First-principles data

Ta$_3$YN$_6$ (space group P2$_1$/m), Ti-on-Y substitution
functional: a hydrogen-like model (on r²SCAN's band mass)
remark: a hydrogen-like estimate
donor ionisation energy E$_C$ − E$_D$ calculated with HSE06: 0.00 eV
distance of the deepest charge transition level from the closer band edge, calculated with HSE06: 0.00 eV

NpTm$_2$O$_6$ (space group P4$_2$/mnm)
functional: r2SCAN
bulk modulus B$_0$: 165 GPa

Sn$_3$HgSbP (space group P2$_1$/m), Cl in an interstitial position
functional: r²SCAN+rVV10
remark: with one Hg atom pushed out of its site
effective volume of one added chlorine atom: 32.9 Å3

KV3O8 (space group P21/m)
functional: r²SCAN+rVV10
position of the hole polaron level relative to the valence band edge: 1.33 eV
E$_{ST}$ (hole): 0.528 eV

Ti3C2As (space group P63/mmc)
functional: r2SCAN
formation enthalpy: -1.0 eV per atom

LaY2Te4 (space group Cmcm), (130) surface
functional: r²SCAN+rVV10
E$_{vac}$ − E$_F$: 3.2 eV

GaBi$_{25}$O$_{39}$ (space group P1)
functional: HSE06
magnetic moment per atom: 0.0 μ_B/atom

monoclinic SnLi$_2$O$_3$
functional: HSE06
calculated E$_{gap}$: 5.1 eV

Nb$_3$N (space group Pnma), H in an interstitial position
functional: r2SCAN
H–host binding energy for a single guest atom: 0.31 eV
effective volume of one added hydrogen atom: 2.1 Å3
change in total magnetic moment of the cell on adding one H atom: 0.00 μB

cubic NiO
functional: r²SCAN+rVV10
magnetic moment per atom: 0.0 μ_B/atom

NiHf$_6$Sb$_2$(11$\bar{2}$0) (space group P$\bar{6}$2m)
functional: the study of adsorption in BEEF-vdW (on RPBE's structures)
σ$_{BEEF}$-vdW(ΔE$_{ads}$(O)): 0.26 eV

fcc Sc, non-spin-polarized
functional: r2SCAN
D$_{calc}$: 2.97 g/cm³
atomization energy per atom: 3.93 eV per atom
density of states at the Fermi level: 2.015 per eV per atom
expt.: Sc (P63/mmc): cohesive energy 3.9 eV per atom (0 K); Sc (hcp, P63/mmc): density 3 g/cm³

Tl$_8$SeS$_7$O$_{24}$F$_8$ (space group Cm)
functional: HSE06
calculated E$_{gap}$: 5.5 eV

VNiO$_4$ (space group C2/c)
functional: HSE06
calculated E$_{gap}$: 2.0 eV

HgAg$_2$GeTe$_2$S$_2$ (space group C2), neutral Ag monovacancy, Ag-rich growth conditions
functional: r2SCAN
E$_f$: 0.5 eV

SnO (space group Cmce)
functional: r2SCAN
high-frequency dielectric constant ε$_∞$ (r2SCAN): 7.26